First-principles data

formula & symmetry & case & theory & remark & result \\
\hline
initially bare bixbyite Y2O3(111), after adsorbing 6.2 HCl per nm² & - & reaction HCl(g) → HCl(surface, split or whole), 1.94 nm² cell & HSE06//r2SCAN+rVV10 & not checked against measurements; a rebuilt layer, which a real surface needn't reach & ΔE$_r$ averaged over coverage from 0 to this value -1.88 eV; coverage-averaged reaction energy, 4.6 nm⁻² → this coverage -0.72 eV \\
In-Zn-O in the amorphous phase (In:Zn at. ratio 1:2) & - & Zn atom (bonded to 4 O; 3.58 Å from the defect) at interstitial H (charge -1; as a hydroxyl; nearest metals Zn at 2.5 Å, Zn at 2.5 Å, In at 2.5 Å, Zn at 2.6 Å and Zn at 2.8 Å) & r²SCAN & not checked against measurements; a learned potential made the glass; metals trap two of the electrons, and in HSE06 such forms are almost never as stable as charge +1; without the cell's charged background, about 0.2 eV higher per unit of positive charge; with the core hole its sign may differ & initial-state Zn 1s core-level shift (CLS) from the mean Zn binding energy in the defect-free film 0.25 eV; initial-state chemical shift of the Zn 1s XPS binding energy from the same atom's defect-free value -0.39 eV \\
lone cobalt atom on a free-standing one-layer 1T-HfS$_2$ membrane with two S vacancies, one in each face and as near each other as possible & - & where it lands & r2SCAN+rVV10 & the spin state depends on the k-mesh & Hirshfeld moment on Co 0.47 μ_B; N↑ − N↓ 1 μ_B \\
HfCp(NMe2)3 adsorbed on bare Rh(111) & - & coverage 1.01 per nm², intact & r2SCAN+rVV10 & this method missed its lab check & adsorption energy, negative when adsorption is favourable -3.53 eV \\
gas-phase dissociative electron attachment e⁻ + Ti(NMe2)2 → Ti(NMe2) + NMe2⁻ & - & - & ωB97M-V//ωB97X-D3(BJ) & not checked against measurements; a ground state's spin is unsure & thermochemical threshold E$_{th}$(0 K) 2.99 eV \\
p(2×1)-O/Mo(110) (0.5 ML, threefold hollow) & - & S atom (bonded to H and C, and to Mo of the surface) of intact adsorbed BuSH, coverage 0.89 per nm² & PBEsol ΔSCF on r2SCAN+rVV10 geometries & not checked against measurements; at best metastable, as a reacted form is lower & core-level S 2p3/2 binding-energy shift (relative to S bonded to H and C in gaseous BuSH, after adding the adsorbate-free surface's work function) -0.29 eV \\
the gas-phase dissociative ionization e⁻ + GeCl3(OCH2CF3) → GeCl2(OCH2CF3)⁺ (rearranged) + Cl + 2 e⁻ & - & - & PBE0-D3(BJ)//ωB97X-D3(BJ) & not checked against measurements & thermochemical threshold E$_{th}$(0 K) 11.77 eV \\
Ta & Im-3m & step along [1-11] on the (110) surface, unreconstructed, one layer high & RPBE on rescaled PBEsol geometries & not checked against measurements; not resolved from the numerical error & inverse-square step repulsion constant A (A/w² contribution to the step energy per length at separation w) 405 meV Å \\
diamond cubic Si & Fd-3m & Sb on Si's site next to interstitial Cl, charge 0, atom: Sb with 6 Si at 2.53 to 3.04 Å and 1 Cl at 2.69 Å, part of the defect & HSE06 ΔSCF on r2SCAN geometries & such values missed their lab check, which had only other elements; one k-point can split like atoms by about 0.3 eV & Sb 3d BE shift referenced to the antimony-on-silicon defect with charge +1 -1.19 eV \\
polar orthorhombic (Pca21) ZrO2 with Sc on 6.25% of the cation sites and Nb on 6.25% of the cation sites & - & stress-free, one quasi-random Zr28Sc2Nb2O64 cell, single domain, axis 1 the long one and 3 along the polarization as counted from fluorite & r2SCAN+rVV10 & not checked against measurements & piezoelectric constant e$_{33}$ -1.66 C/m²; piezoelectric constant e$_{31}$ -1.92 C/m²; piezoelectric constant e$_{32}$ -1.97 C/m²; piezoelectric constant e$_{15}$ -0.30 C/m²; piezoelectric constant e$_{24}$ 0.76 C/m² \\
interstitial O at the coincidence interface of Si-terminated CoSi2(111) with β-Si3N4(0001) & - & most stable site, one solute atom per 0.49 nm², matched at 4:1 surface cells, rotated by 0°, Si3N4 strained by -1.2% and -1.2% & r²SCAN & an idealized interface, with no sites tried inside the Si3N4 & minimum O-Si distance from the solute 1.62 angstrom; minimum O-Co distance from the solute 1.97 angstrom; Bader charge of solute O -1.66 e; oxygen solute atomic volume from Voronoi analysis 11.5 Å3 \\
clean Ge(001)-2×1 whose outermost atomic layer is Si & - & reaction Si2H6(g) → SiH3* + SiH3* (dissociative adsorption; the two halves go to the two atoms of one dimer) at whichever two nearby dimer atoms give the lowest path (bare Si and bare Si), 2.56 nm² cell & RPBE//r2SCAN+rVV10 & not checked against measurements & energy of adsorption before reaction, with negative values for bound states 0.19 eV; E$_{rxn}$ (product vs. separated reactants) -1.75 eV \\
gas-phase dissociative electron attachment e⁻ + SiMe2(OSiMe3)2 → CH3Si(O)(CH3)OSi(CH3)3 + SiMe3⁻ & - & parent molecule: octamethyltrisiloxane & PBE0-D3(BJ)//ωB97X-D3(BJ) & not checked against measurements & thermochemical threshold E$_{th}$(0 K) 4.93 eV \\
4H-silicon carbide & - & boron–boron complex (BC–BC), 4H polytype, charge -1, spin 1/2, on the quasi-cubic site of C and the quasi-cubic site of C, about Cs symmetry, nucleus: C with 4 Si at 1.88 to 1.91 Å, 3.1 Å from the atom with the most spin, mean of 2 alike & HSE & - & principal ¹³C hyperfine coupling constant of smallest magnitude 12.6 MHz; ¹³C hyperfine principal value A$_2$ (intermediate in magnitude) 12.7 MHz; principal ¹³C hyperfine coupling constant of largest magnitude 27.1 MHz; core-polarization contribution to the ¹³C isotropic hyperfine coupling constant -5.02 MHz \\
gas-phase dissociation FeMe2 → FeMe + CH3 & - & - & r2SCAN-D4//ωB97X-D3(BJ) & not checked against measurements & ΔE$_{diss}$(0 K) 2.27 eV \\
gas-phase dissociative electron attachment e⁻ + GaMe(nPr) → Ga(nPr) + CH3⁻ & - & - & B2GP-PLYP-D3(BJ)//ωB97X-D3(BJ) & not checked against measurements & thermochemical threshold E$_{th}$(0 K) 1.47 eV \\
β-silicon nitride & - & nitrogen-on-silicon antisite defect (NSi), charge +1, atom: Si with 4 N at 1.72 to 1.80 Å, 2.9 Å from the defect & r²SCAN & - & QTAIM atomic charge of Si in the ground state 3.07 e; Si Bader charge variation ΔQ with respect to the perfect lattice -0.01 e \\
polar orthorhombic HfO$_2$ (space group Pca2₁) & - & (101) film at 0% biaxial strain, lowest unconstrained path found for polarization reversal in 32 formula units & r2SCAN+rVV10 & - & cell volume per cation at the saddle point 32.95 Å3; calculated energy band gap (at the transition state) 5.03 eV \\
gas-phase reaction Ti(NH2)3(NMe2) → Ti(NH2)3 + NMe2 & - & - & PBE0-D3(BJ) & not checked against measurements & bond dissociation enthalpy at 298 K 298.2 kJ/mol; entropy of reaction at 298 K and 1 bar 181 J/(mol K) \\
monolayer GaSe on a polar monolayer of α-In2Se3-type Ga2Se3 & - & 1×1 on 1×1 cells, the polar layer strained to fit & r2SCAN+rVV10 & not checked against measurements & biaxial strain of the α-In2Se3-type Ga2Se3 layer -0.67 %; magnitude of the electrostatic potential step across a lone α-In2Se3-type Ga2Se3 layer on this lattice 1.303 V; biaxial lattice strain on GaSe 0.00 % \\
oxygen vacancy (V_O) close to the interface between amorphous HfO$_2$ and amorphous Al$_2$O$_3$ & - & 1.9 Å into the amorphous HfO2 from interface 1, total charge +2, reaction: H in the O vacancy + H on a nearby anion → the vacancy + H2 & HSE06 + transition-state theory with a kT/h prefactor & one path at one site in one model; not checked against measurements & log10 k_−1 (k_−1 in s⁻¹, reverse step, ZPE-corrected) at 125 °C -18.1; log10 k_−1 (k_−1 in s⁻¹, reverse step, ZPE-corrected) at 400 °C -5.2 \\
fluorinated silica glass (SiOF) at 7 at.% F (simulated as Si$_{36}$F$_8$O$_{68}$) & - & one Cl2 molecule, at one cell's lowest site, centred 3.38 Å from the nearest atom of the undisturbed glass, closest contact Cl to F 2.82 Å & rev-vdW-DF2 on r2SCAN+rVV10 geometries & not checked against measurements; the glass is a bond-switching model & insertion energy (from the gas phase, negative when bound) -0.52 eV \\
electron-impact fragmentation of free [NbF$_5$]2 into the NbF$_5$⁺ cation and the NbF$_5$⁻ anion & - & - & B2GP-PLYP-D3(BJ)//ωB97X-D3(BJ) & not checked against measurements & thermochemical threshold E$_{th}$(0 K) 12.46 eV \\
gaseous GaMeF2⁺ & - & doublet, cation of: difluoro(methyl)gallium & ωB97X-D3(BJ) & - & Hirshfeld charge on Ga 0.98 e; Hirshfeld charge on the CH₃ ligand 0.40 e; partial charge per F atom (Hirshfeld) -0.19 e; net Hirshfeld spin population at the Ga site 0.18; spin population on the CH₃ ligand from Hirshfeld analysis 0.67; Hirshfeld spin population on each F atom 0.07 \\
free-standing h-BN monolayer with an I adatom & - & - & r2SCAN+rVV10 & not checked against measurements & binding energy of the free neutral atom to the sheet (positive if bound) 0.39 eV \\
amorphous InGaZnO4 with 6.9 OH per nm² & - & surface Ga atom (bonded to 4 O; 2.1 Å below the adsorbate-free surface's top heavy atom) beside reacted GaMe3 (split into C2H6Ga (on O) and CH3 (on Ga)), coverage 0.86 per nm² & r2SCAN on r2SCAN+rVV10 geometries & one small patch, and a learned potential made the glass; the surface is metastable, as it has a lower form; other products may be lower & Q$_{Bader}$ of Ga (ground state) 1.88 e; Bader charge on core-ionised Ga, counting the hole's positive charge 2.25 e \\
bare Ru(0001) & - & surface Ru atom (bonded to 9 Ru, and to Hf of the adsorbate; level with the adsorbate-free surface's top heavy atom) beside intact adsorbed HfI4, coverage 0.99 per nm² & r2SCAN ΔSCF on r2SCAN+rVV10 geometries & its lab check passed, but had no case like this; partly dissociated, with a bond stretched by over 18% & Fermi-referenced Ru 3d5/2 XPS binding energy calibrated to a single measured peak 279.44 eV; binding energy offset of the ruthenium 3d5/2 photoemission peak from the substrate's own peak -0.55 eV; initial-state contribution to the substrate-referenced ruthenium 3d5/2 binding-energy shift -0.60 eV; relaxation contribution to the Ru 3d5/2 chemical shift with respect to the substrate peak 0.05 eV \\
bare Cu(111) slab & - & reaction C4H9S* + H2 → BuSH + H* at a full inhibitor layer of butanethiol (bound by BuSH → C4H9S* + ½ H2; 6.1 per nm²), 1.48 nm² cell & r2SCAN+rVV10 & - & d$_{TS}$(H–S) of the bond formed in the reaction 1.64 angstrom; transition-state distance of the cleaved H-H bond 1.09 angstrom; S-Cu interatomic distance at the TS geometry (min. of 3 bonds broken in the reaction) 2.29 angstrom; longest sulfur–copper distance in the transition state among the 3 such bonds broken in the reaction 2.96 angstrom; lower bound on the magnitude of the imaginary vibrational frequency at the transition state 1047 cm⁻¹; ZPE(TS) − ZPE(separated reactants) 0.02 eV \\
gaseous AlCl(AsH3) & - & name: (arsine)chloroaluminium & binary-encounter-Bethe (BEB) theory on Hartree-Fock orbitals with an ωB97M-V threshold & not checked against measurements & electron collisional ionisation rate coefficient in a Maxwellian plasma with kT_e = 2 eV 6.9e-16 m³/s; electron collisional ionisation rate coefficient in a Maxwellian plasma with kT_e = 3 eV 4.5e-15 m³/s; electron collisional ionisation rate coefficient in a Maxwellian plasma with kT_e = 5 eV 2.4e-14 m³/s; electron collisional ionisation rate coefficient in a Maxwellian plasma with kT_e = 10 eV 1.1e-13 m³/s \\
amorphous mixed oxide of indium, gallium and zinc in the atomic proportions 2:2:1 & - & O atom (bonded to 2 In and 1 Ga; 2.72 Å from the defect) at interstitial H (charge -1; as H on metal; nearest metals In at 1.9 Å, In at 2.0 Å, Ga at 2.8 Å, Ga at 3.0 Å and In at 3.3 Å) & r²SCAN & such values missed their lab check; a learned potential made the glass; usually not the lowest form at this charge & nuclear quadrupole coupling constant C_Q of ¹⁷O 6.09 MHz; electric-field-gradient (EFG) asymmetry η 0.57 \\
a-In$_2$O$_3$ & - & O atom (bonded to 4 In at 2.10 to 2.44 Å), defect-free, quenched sample 4 & r2SCAN with semicore states & such values missed their lab check; a learned potential made the glass & nuclear quadrupole coupling constant C_Q of ¹⁷O -2.08 MHz \\
*SiN(C(CH$_3$)(NCH$_3$))(CH$_3$) dissociation to *Me-amd + *Si on Ir(111) & - & Me-amd: N,N'-dimethylacetamidinate & optB88-vdW//rev-vdW-DF2 & not checked against measurements & energy of reaction with all species adsorbed separately -0.33 eV \\